DFT results

InTaO4 [C2/m]; HSE06; calculated band-gap energy: 5.16 eV
cubic K₂LaO₆At(110) surface [Fm3̄m], d_slab = 9.2 Å; LAK; calculated band-gap energy: 0.79 eV
scandium indium sulfide (Sc₂InS), slab cut parallel to the (112̄0) plane, ca. 9 Å thick, in the ordered crystal's own setting, outermost S sites occupied by Te; HSE06; calculated band-gap energy: 0.00 eV
monoclinic Ga₄Se₃Te₃ [Cm]; r2SCAN; calculated band-gap energy: 1.11 eV